MoMn2P12 (C2/c) was studied in r²SCAN, where its average volume per atom equals 14.5 Å3/atom.